{"compound": "triclinic NdMoO4Br", "space_group": "P-1", "system": "Zr_Nd center, crystallographic site 2i, (x, y, z) = (0.1, 0.36, 0.23)", "method": "r2SCAN with HSE06 band edges", "remark": "further charges may be stable; 4f levels left out", "donor level (0/+1) above E_v [eV]": 1.94, "donor level (0/+1) below E_c [eV]": 1.13}
{"compound": "tetragonal ordered Mg0.5Zn0.5O(101) slab", "space_group": "I-42d", "system": "top layer a half-occupied layer of O, then Mg, O and Zn, from the bulk band edges", "method": "DFT-HSE06", "EA [eV]": 3.25}